{"formula": "ordered CdTe0.25S0.75", "sg": "P-43m", "xc": "GGA-PBE", "remark": "doubtful: it includes the strain energy of another functional's geometry", "energy of mixing from CdS and CdTe in the F-43m structure [meV/atom]": 31.09}
{"formula": "ordered CdTe0.75S0.25", "sg": "P-43m", "xc": "Stillinger-Weber (force field)", "energy of mixing from CdS and CdTe in the F-43m structure [meV/atom]": 23.63}